Hf₂TiNbN₄ (space group I4̄m2)
functional: optB88-vdW
N(E) within ~0.4 eV of EF: 0.434 states/eV per atom

Hf₂Ni₉Sn (space group P4/mmm)
functional: r²SCAN+rVV10
remark: doubtful
N(E) within ~0.4 eV of EF: 0.360 states/eV per atom